Calculated properties

Formula; Symmetry; System; Method; Remark; Result
Si-O bond-breaking step for hydridosilsesquioxane (cluster model SiH(OSiH3)2-OSiH3) reacting with HF2⁻ in water; -; associative alternative to the lowest reaction path identified, at 1 M etchant with 3 more explicit waters; PBE0-D3(BJ)/SMD//B3LYP-D4; "this method missed its lab check; rough, as a constrained structure stands in for a saddle"; Gibbs energy barrier at 25 °C (largest rise from the reactants or any minimum reached first) 58.2 kJ/mol
[In(C10H13N2O8)(H2O)](aq); -; "capped trigonal prismatic, singlet, ligand bound by 2 amine N and 4 carboxyl O, protonated at carboxyl O; ligand, in any protonation state: ethylenediaminetetraacetate"; B3LYP-D4/C-PCM with no outer waters; -; "O-H bond length of the most positive H 0.978 Å; zero-point energy 722.7 kJ/mol; coordination number of In 7"
β-Si3N4(0001) slab with 6.0 NH2 and 6.0 NH surface sites per nm²; -; "reaction Ta-N-H* + AlCl3 → Ta-N-AlCl2* + HCl (next cycle's ligand exchange; following N-H* + TaCl5 → N-TaCl4* + HCl and then N-TaCl4* + NH3 → N-TaCl3(NH2)* + HCl and then N-TaCl3(NH2)* + NH3 → N-TaCl2(NH2)2* + HCl and then N-TaCl2(NH2)2* + NH3 → N-TaCl(NH2)3* + HCl and then N-TaCl(NH2)3* + NH3 → N-Ta(NH2)4* + HCl; the grafted Ta is bonded to one NH of the surface), slab area 1.50 nm² per cell"; RPBE//r2SCAN+rVV10; "r2SCAN+rVV10 missed its lab check on barriers; a higher saddle may lie on the way; a lower path may exist; the path ends above the lowest product, and the step's own rise may be far lower"; overall barrier (largest rise from any state to a later one, desorption included) 1.65 eV
F-terminated Si(100)-(2×1), one F per dimer atom; -; "etch step F(g) → F (on the site's own Sn), with the surface's Si-Si parted, and Si-F formed, and Sn-F parted (the first reaction of F• near the Sn-Si back bond of (*Si)SnF3; once the site has reacted with 2 F2; Sn in place of the reacting Si atom), 1.18 nm^2 surface supercell"; r2SCAN+rVV10; "this method missed its lab check on barriers; another bond may react more easily; no saddle was found; semilocal DFT tends to lower or remove radicals' barriers"; activation barrier (from the start of the path) 0.00 eV
the transition state of the gas-phase oxidative addition Mo(EtCp)2 + CH3OH → MoH(CH3O)(EtCp)2; -; triplet path; ωB97X-D3(BJ); -; "O-H distance (breaking bond) 1.61 Å; O-H Mayer bond order (breaking bond) 0.17; Mo-O distance (forming bond) 2.60 Å; Mo-O Mayer bond order (forming bond) 0.31; Mo-H distance (forming bond) 1.69 Å; Mo-H Mayer bond order (forming bond) 0.69"
deposition of solid W from gaseous WF6 and HCOOH by WF6 + 3 HCOOH → W + 3 CO2 + 6 HF, with all other species gaseous; -; -; optB88-vdW//rev-vdW-DF2; this method missed its lab check, putting depositions too far uphill; "electronic reaction energy 3.13 eV; reaction free energy with each gas at 1 bar (200 °C) -0.21 eV; reaction free energy with each gas at 1 bar (300 °C) -0.87 eV; reaction free energy with each gas at 1 bar (400 °C) -1.52 eV"
w-AlN; -; interstitial nitrogen neighboring interstitial nitrogen, charge 0, C1 symmetry, local vibrational mode: the highest of 3, mainly a stretch of N-N; HSE06 at r2SCAN's lattice; -; harmonic wavenumber 1605 cm-1
rhombohedral LaAlO3; R-3c; Mg on Al's site next to N on O's site, charge +4, C1 symmetry, local vibrational mode: the 2nd highest of 4 found about its light atoms, mainly a stretch of O-N; r²SCAN; its lab check passed, but had no case like this; "harmonic wavenumber 1106 cm-1; harmonic wavenumber (¹⁵N in place of ¹⁴N at the defect's N) 1085 cm-1; harmonic wavenumber (¹⁸O in place of ¹⁶O at an O 1.30 Å from the defect's N) 1084 cm-1"
Al3Sc; Pm-3m; randomly placed S atoms on Al sites, 2.9 per 100 lattice sites, or 4% of the Al sites; r2SCAN on PBEsol geometries; -; density of states at the Fermi level 0.33 states/(eV atom)
B-Ta2O5; C2/c; Hf on Ta's site, with the pure elements as reservoirs; HSE06; "a hybrid suits this metal reservoir poorly; not checked against measurements"; formation energy with Fermi level at valence band top (charge +1) 0.10 eV
gaseous MoF; -; name: molybdenum monofluoride; G0W0@ωB97X-D3(BJ)//ωB97X-D3(BJ); not checked against measurements; "binding energy of occupied level 1 (counted from the highest, with levels of like energy grouped) 8.0 eV; binding energy of occupied level 2 (counted from the highest, with levels of like energy grouped) 8.6 eV; binding energy of occupied level 3 (counted from the highest, with levels of like energy grouped) 9.2 eV; binding energy of occupied level 4 (counted from the highest, with levels of like energy grouped) 13.2 eV; binding energy of occupied level 5 (counted from the highest, with levels of like energy grouped) 13.9 eV; binding energy of occupied level 6 (counted from the highest, with levels of like energy grouped) 14.2 eV"
θ-Al2O3; #12; magnesium substitutional on aluminum neighboring a gallium substitutional on aluminum, charge +1, spin 1, on the Al site with 4 O at a mean 1.77 Å and the Al site with 6 O at a mean 1.93 Å, about C1 symmetry, nucleus: Al with 4 O at 1.73 to 1.83 Å, 3.56 Å from the atom with the most spin; r2SCAN on HSE06 geometries; the isotropic part lacks core polarization; "isotropic ²⁷Al hyperfine coupling a -9.94 MHz; axial ²⁷Al hyperfine coupling b (A∥ = a + 2b) 0.38 MHz"